## K2 Pt3 Se4 (space group #69)
revTPSS results
ΔHf: -0.6 eV per atom

## Al1 Cs1 Cu1 F6 (space group #5)
PBEsol+D3 results
theoretical band gap: 0.3 eV

## Au1 Cs2 I1 (space group #225)
rSCAN results
hole effective mass (harmonic mean over directions): 1.159 mₑ

## Ga1 In1 O4 Zn1 (space group #160), shear strain of +1.5% between the [0001] and [11-20] directions
GW (G0W0 from r2SCAN) results
theoretical minimum vertical band gap: 3.105 eV
experiment: unstrained Ga1 In1 O4 Zn1 (R-3m): band gap = 3.5 eV (single crystal)

## ordered KNaSe0.5Te0.5 (space group #99)
PBEsol+SOC results
ΔHf: -1.0 eV per atom

## Se1 Te2 Zn3 (space group #9)
r2SCAN results
ΘD (elastic): 244.6 K

## GaAlAs2 (space group P2/m)
r2SCAN results
volume: 23 A^3/atom

## Cd1 Cs1 Cu1 S2 (space group #67)
r2SCAN results
theoretical band gap: 2.4 eV